First-principles data

With r2SCAN meta-GGA, we obtain for substitutional germanium on the tin site (Ge_Sn) (site 1 of 2) in Sn3CuPd12 in P4/mmm (substituted fraction x = 1/6) a cell length a of 3.930 Å, a lattice parameter c of 16.07 Å, a doped-site bond distance d_avg, averaged over the 12 nearest neighbours of 2.801 Å and a relative change in volume per atom of -0.360 %.

With optB88-vdW, we obtain for TaZrC2(010) in Pmmn (6.8 Å thick film) (remark: doubtful: it includes the strain energy of another functional's geometry) a surface energy per unit area of 1.77 J/m2.

Calculations on Bi3NiCo2La9 in P-3m1 with r2SCAN meta-GGA yield a cell volume per atom of 30.6 A^3/atom.

Calculations on NiMg2Si in P63/mmc with DFT (PBEsol) yield a ΔH_f of -0.31 eV/atom.

Calculations on K4ICl3 in Pm-3m with DFT-LDA yield a relative permittivity ε_r (electronic contribution, averaged over directions) of 2.646, a long-wavelength index of refraction (isotropic average) of 1.627 and a Δn (n_e − n_o) of 0.000.

Calculations on the (100) surface of Pt4CuSn in C2/m (8.8 Å film) with HSE12s yield a near-Fermi-level density of states (DOS, window half-width ≈ 0.2 eV) of 0.387 states/eV per atom.

With HISS, we obtain for CoRuSc2(110) in P4/mmm (4.4 Å thick film) (remark: doubtful: the cells may be in different spin or electronic states, so their differences needn't come from the stated change) a maximum site-projected spin moment of 1.946 Bohr magnetons.

Calculations on substitutional zinc on the cobalt site (Zn_Co) (11-fold site) in Co5MnGe3 in P63/mcm (substituted fraction x = 1/20) with PET-OMat-S (machine-learned potential) (remark: not the ground state) yield a substitution energy E_sub of 0.86 eV.